Calculated properties

| Compound | System | Theory | Remark | log10 of the rate constant from the adsorbed state in s⁻¹ at 250 °C | log10 of the back-reaction rate constant in s⁻¹ at 250 °C | log10 of the reactive sticking coefficient at 250 °C |
|---|---|---|---|---|---|---|
| methylated amorphous SiO₂ with 2.8 Si-CH₃/nm² and 1.4 OH/nm² (model of SiOCH) | reaction [C4H9O3P]H* + Hf(NMe2)4 → [C4H9O3P]Hf(NMe2)3* + HNMe2 (Hf(NMe2)4 = tetrakis(dimethylamido)hafnium) at a full inhibitor layer of butylphosphonic acid (bound by BuPO3H2 + OH* → PC4H10O3* + H2O; 0.7 per nm²), at a gas pressure of 10 Pa, in a 1.45 nm² simulation cell | transition-state theory on ωB97M-V//r²SCAN+rVV10 | not checked against measurements; from a constrained structure, not a true saddle; one patch of a glass that a learned potential made; the slab may have a lower form; with estimated vibrations | 11.4 | -4.6 | -0.5 |